Calculated properties

crystal & space group & functional & remark & result & experimental value \\
\hline
ordered KCl$_{0.8}$I$_{0.2}$ & P4/mmm, #123 & DFT-PBE & - & G$_{Hill}$ 5.48 GPa; Young's modulus (Voigt–Reuss–Hill average) 14.41 GPa; elastic stiffness constant C$_{11}$ 21.09 GPa; elastic stiffness constant C$_{12}$ 10.63 GPa; elastic stiffness constant C$_{13}$ 3.96 GPa & - \\
ordered Mg$_{0.625}$Cd$_{0.375}$S & Cmm2, #35 & PET-MAD-S 1.6 (machine-learned potential) & - & G$_{Hill}$ 18.74 GPa; Young's modulus (Voigt–Reuss–Hill average) 50.86 GPa; energy relative to the P$\bar{4}$ ordering 2.121 meV atom⁻¹ & - \\
Ga$_{5}$AlSb$_{6}$ & Cm, #8 & PET-OMat-S (machine-learned potential) & - & G$_{Hill}$ 27.59 GPa; Young's modulus (Voigt–Reuss–Hill average) 68.50 GPa; Poisson's ratio ν$_{H}$ in the Hill approximation 0.241; hardness (Vickers, empirical estimate) 4.166 GPa; polycrystalline longitudinal elastic wave velocity v$_{l}$ 3.989 km s⁻¹; shear sound speed (polycrystalline) 2.329 km s⁻¹ & - \\
C1b NiMnSb & - & CHGNet 0.3.0 (machine-learned potential) & - & G$_{Hill}$ 24.98 GPa; Young's modulus (Voigt–Reuss–Hill average) 68.50 GPa; elastic stiffness constant C$_{11}$ 124.3 GPa; elastic stiffness constant C$_{12}$ 70.90 GPa; elastic stiffness constant C$_{44}$ 23.90 GPa; Poisson's ratio ν$_{H}$ in the Hill approximation 0.371 & - \\
ordered AlP$_{0.5}$As$_{0.5}$ & R3m, #160 & GFN1-xTB (tight binding) & - & G$_{Hill}$ 32.63 GPa; Young's modulus (Voigt–Reuss–Hill average) 84.45 GPa; elastic stiffness constant C$_{11}$ 120.0 GPa; elastic stiffness constant C$_{12}$ 46.64 GPa; elastic stiffness constant C$_{13}$ 38.25 GPa; elastic stiffness constant C$_{33}$ 128.7 GPa & - \\
Fe$_{4}$Ni & Fmmm, #69 & EAM (force field) & - & G$_{Hill}$ 54.30 GPa; Young's modulus (Voigt–Reuss–Hill average) 148.1 GPa; Poisson's ratio ν$_{H}$ in the Hill approximation 0.363; polycrystalline longitudinal elastic wave velocity v$_{l}$ 5.563 km s⁻¹; shear sound speed (polycrystalline) 2.577 km s⁻¹; Debye temperature from elastic wave velocities 383.3 K & - \\
BAlP2 & P-4m2 & DFT-PBE & - & G$_{Hill}$ 75.72 GPa; Young's modulus (Voigt–Reuss–Hill average) 184.7 GPa; elastic stiffness constant C$_{11}$ 216.2 GPa; elastic stiffness constant C$_{12}$ 29.17 GPa; elastic stiffness constant C$_{13}$ 68.52 GPa & - \\
ordered Mg$_{0.5}$Zn$_{0.5}$GeO$_{3}$ & R3, #146 & SevenNet-0 (machine-learned potential) & - & G$_{Hill}$ 65.91 GPa; Young's modulus (Voigt–Reuss–Hill average) 174.4 GPa; elastic stiffness constant C$_{11}$ 316.7 GPa; elastic stiffness constant C$_{12}$ 140.4 GPa; elastic stiffness constant C$_{13}$ 85.10 GPa; elastic stiffness constant C$_{33}$ 246.6 GPa & - \\
TiIrRu$_{2}$Si$_{4}$ & Pm, #6 & SevenNet-l3i5 (machine-learned potential) & - & G$_{Hill}$ 50.65 GPa; Young's modulus (Voigt–Reuss–Hill average) 139.7 GPa; Poisson's ratio ν$_{H}$ in the Hill approximation 0.380; polycrystalline longitudinal elastic wave velocity v$_{l}$ 5.554 km s⁻¹; shear sound speed (polycrystalline) 2.448 km s⁻¹; Debye temperature from elastic wave velocities 344.5 K & - \\
ordered Sn$_{0.25}$Ge$_{0.5}$Si$_{0.25}$O$_{2}$ & Immm, #71 & rigid-ion Morse (force field) & - & G$_{Hill}$ 140.1 GPa; Young's modulus (Voigt–Reuss–Hill average) 355.9 GPa & - \\
NbMoN2 & P-3m1 & PET-OMat-S (machine-learned potential) & - & G$_{Hill}$ 192.4 GPa; Young's modulus (Voigt–Reuss–Hill average) 480.7 GPa; elastic stiffness constant C$_{11}$ 491.8 GPa; elastic stiffness constant C$_{12}$ 202.3 GPa; elastic stiffness constant C$_{13}$ 202.9 GPa; elastic stiffness constant C$_{33}$ 713.6 GPa & - \\
KMgAs & P63mc & DFT-PBEsol & - & G$_{Hill}$ 9.38 GPa; Young's modulus (Voigt–Reuss–Hill average) 24.97 GPa; elastic stiffness constant C$_{11}$ 64.59 GPa; elastic stiffness constant C$_{12}$ 26.75 GPa; elastic stiffness constant C$_{13}$ 4.63 GPa & - \\
CsRbSCl$_{6}$ & P4/nmm, #129 & PET-MAD-S 1.6 (machine-learned potential) & - & G$_{Hill}$ 8.85 GPa; Young's modulus (Voigt–Reuss–Hill average) 21.67 GPa; maximum phonon frequency at Γ (simulation cell) 363.5 cm⁻¹; energy relative to the F$\bar{4}$3m ordering -2.669 meV atom⁻¹; Poisson's ratio ν$_{H}$ in the Hill approximation 0.224; polycrystalline longitudinal elastic wave velocity v$_{l}$ 2.899 km s⁻¹ & - \\
In$_{6}$P$_{3}$AsSb$_{2}$ & Pm, #6 & SevenNet-0 (machine-learned potential) & - & G$_{Hill}$ 15.52 GPa; Young's modulus (Voigt–Reuss–Hill average) 41.49 GPa; Poisson's ratio ν$_{H}$ in the Hill approximation 0.337; hardness (Vickers, empirical estimate) 2.343 GPa; polycrystalline longitudinal elastic wave velocity v$_{l}$ 3.532 km s⁻¹; shear sound speed (polycrystalline) 1.752 km s⁻¹ & - \\
Co$_{2}$PtPd$_{5}$ & P4/mmm, #123 & PET-OMat-S (machine-learned potential) & - & G$_{Hill}$ 66.64 GPa; Young's modulus (Voigt–Reuss–Hill average) 175.2 GPa; elastic stiffness constant C$_{11}$ 212.5 GPa; elastic stiffness constant C$_{12}$ 128.9 GPa; elastic stiffness constant C$_{13}$ 130.4 GPa; elastic stiffness constant C$_{33}$ 210.2 GPa & - \\
InNaO & P4/mmm, #123 & SevenNet-0 (machine-learned potential) & - & G$_{Hill}$ 25.89 GPa; Young's modulus (Voigt–Reuss–Hill average) 64.71 GPa; maximum phonon frequency at Γ (simulation cell) 255.8 cm⁻¹ & - \\
TeMoO$_{6}$ & P4mm, #99 & DFT-PBEsol & - & G$_{Hill}$ 109.8 GPa; Young's modulus (Voigt–Reuss–Hill average) 273.9 GPa; elastic stiffness constant C$_{11}$ 347.3 GPa; elastic stiffness constant C$_{12}$ 203.2 GPa; elastic stiffness constant C$_{13}$ 42.87 GPa; elastic stiffness constant C$_{33}$ 369.4 GPa & - \\
Co$_{4}$Pd$_{3}$Ni & Amm2, #38 & EAM (force field) & - & G$_{Hill}$ 52.61 GPa; Young's modulus (Voigt–Reuss–Hill average) 143.5 GPa & - \\
YbMg$_{2}$Sb$_{2}$ & P$\bar{3}$m1, #164 & DFT-PBEsol & 4f levels left out & G$_{Hill}$ 29.58 GPa; Young's modulus (Voigt–Reuss–Hill average) 72.66 GPa; elastic stiffness constant C$_{11}$ 86.77 GPa; elastic stiffness constant C$_{12}$ 30.13 GPa; elastic stiffness constant C$_{13}$ 24.30 GPa & - \\
ordered Hf$_{0.25}$Zr$_{0.25}$Ti$_{0.5}$Si & Pmmm, #47 & PET-OMAD-S (machine-learned potential) & - & G$_{Hill}$ 42.65 GPa; Young's modulus (Voigt–Reuss–Hill average) 114.9 GPa; Poisson's ratio ν$_{H}$ in the Hill approximation 0.347; polycrystalline longitudinal elastic wave velocity v$_{l}$ 5.372 km s⁻¹; shear sound speed (polycrystalline) 2.600 km s⁻¹; Debye temperature from elastic wave velocities 347.3 K & - \\
PbSnO$_{2}$ & P4mm, #99 & rev-vdW-DF2 & - & G$_{Hill}$ 19.93 GPa; Young's modulus (Voigt–Reuss–Hill average) 50.58 GPa; elastic stiffness constant C$_{11}$ 82.73 GPa; elastic stiffness constant C$_{12}$ 75.39 GPa; elastic stiffness constant C$_{13}$ 17.07 GPa & - \\
SrAl2ZrO6 & P4/mmm & rigid-ion Morse (force field) & - & G$_{Hill}$ 86.72 GPa; Young's modulus (Voigt–Reuss–Hill average) 228.2 GPa; elastic stiffness constant C$_{11}$ 263.4 GPa; elastic stiffness constant C$_{12}$ 212.3 GPa; elastic stiffness constant C$_{13}$ 142.0 GPa; elastic stiffness constant C$_{33}$ 336.2 GPa & - \\
rhombohedral antimony & R$\bar{3}$m, #166 & DFT-PBE & - & G$_{Hill}$ 23.81 GPa; Young's modulus (Voigt–Reuss–Hill average) 58.03 GPa; elastic stiffness constant C$_{11}$ 89.22 GPa; elastic stiffness constant C$_{12}$ 23.23 GPa; elastic stiffness constant C$_{13}$ 19.83 GPa; elastic stiffness constant C$_{33}$ 35.78 GPa & shear modulus 19.6 GPa (291 K), Young's modulus 77.759 GPa, C11 101.3 GPa (single crystal, 295 K), C12 31.4 GPa (trigonal, single crystal, 298 K), C13 29.2 GPa (single crystal, 295 K), C33 42.7 GPa (single crystal, 293 K, ultrasonic) \\
Mg4SSeTe2 & P4/mmm & SevenNet-l3i5 (machine-learned potential) & - & G$_{Hill}$ 27.52 GPa; Young's modulus (Voigt–Reuss–Hill average) 69.91 GPa; elastic stiffness constant C$_{11}$ 99.57 GPa; elastic stiffness constant C$_{12}$ 36.22 GPa; elastic stiffness constant C$_{13}$ 33.17 GPa; elastic stiffness constant C$_{33}$ 63.72 GPa & - \\
TiZr2Ta5Si4 & Cmm2 & MACE-MPA-0 (machine-learned potential) & - & G$_{Hill}$ 98.11 GPa; Young's modulus (Voigt–Reuss–Hill average) 250.1 GPa; Poisson's ratio ν$_{H}$ in the Hill approximation 0.275; polycrystalline longitudinal elastic wave velocity v$_{l}$ 5.554 km s⁻¹; shear sound speed (polycrystalline) 3.096 km s⁻¹; Debye temperature from elastic wave velocities 400.2 K & - \\
ordered Ba$_{0.5}$Sr$_{0.5}$Mg$_{2}$P$_{2}$ & P$\bar{3}$m1, #164 & PET-MAD-S 1.6 (machine-learned potential) & - & G$_{Hill}$ 42.17 GPa; Young's modulus (Voigt–Reuss–Hill average) 99.70 GPa; elastic stiffness constant C$_{11}$ 106.1 GPa; elastic stiffness constant C$_{12}$ 26.61 GPa; elastic stiffness constant C$_{13}$ 25.45 GPa; elastic stiffness constant C$_{33}$ 103.1 GPa & - \\
ordered Hg$_{0.25}$Zn$_{0.75}$S$_{0.75}$Se$_{0.25}$ & P3m1, #156 & Stillinger-Weber (force field) & - & G$_{Hill}$ 29.57 GPa; Young's modulus (Voigt–Reuss–Hill average) 79.17 GPa; elastic stiffness constant C$_{11}$ 120.8 GPa; elastic stiffness constant C$_{12}$ 61.26 GPa; elastic stiffness constant C$_{13}$ 59.57 GPa; elastic stiffness constant C$_{33}$ 134.8 GPa & - \\
In4TeSeS2 & P3m1 & PET-OMAD-S+D3(BJ) (machine-learned potential) & - & G$_{Hill}$ 16.84 GPa; Young's modulus (Voigt–Reuss–Hill average) 43.46 GPa; elastic stiffness constant C$_{11}$ 67.12 GPa; elastic stiffness constant C$_{12}$ 26.07 GPa; elastic stiffness constant C$_{13}$ 19.72 GPa; elastic stiffness constant C$_{33}$ 50.50 GPa & - \\
Fe4Co3Pd & P4/mmm & EAM (force field) & doubtful: it relaxed to a cell whose proportions differ from the given one's by over 8% & G$_{Hill}$ 65.16 GPa; Young's modulus (Voigt–Reuss–Hill average) 175.1 GPa; elastic stiffness constant C$_{11}$ 313.8 GPa; elastic stiffness constant C$_{12}$ 77.73 GPa; elastic stiffness constant C$_{13}$ 168.5 GPa; elastic stiffness constant C$_{33}$ 218.5 GPa & - \\
Cs$_{2}$FCl & P4/mbm, #127 & SevenNet-0 (machine-learned potential) & - & G$_{Hill}$ 3.82 GPa; Young's modulus (Voigt–Reuss–Hill average) 10.34 GPa; elastic stiffness constant C$_{11}$ 22.00 GPa; elastic stiffness constant C$_{12}$ 5.65 GPa; elastic stiffness constant C$_{13}$ 4.21 GPa; elastic stiffness constant C$_{33}$ 35.01 GPa & - \\
MgCd2BeS4 & P3m1 & PET-OMat-S (machine-learned potential) & - & G$_{Hill}$ 15.41 GPa; Young's modulus (Voigt–Reuss–Hill average) 42.44 GPa; elastic stiffness constant C$_{11}$ 70.26 GPa; elastic stiffness constant C$_{12}$ 47.65 GPa; elastic stiffness constant C$_{13}$ 43.72 GPa; elastic stiffness constant C$_{33}$ 116.0 GPa & - \\
PNbS$_{4}$ & I$\bar{4}$, #82 & MACE-MPA-0 (machine-learned potential) & - & G$_{Hill}$ 3.46 GPa; Young's modulus (Voigt–Reuss–Hill average) 8.99 GPa; elastic stiffness constant C$_{11}$ 9.33 GPa; elastic stiffness constant C$_{12}$ 2.84 GPa; elastic stiffness constant C$_{13}$ 8.53 GPa; elastic stiffness constant C$_{33}$ 23.89 GPa & - \\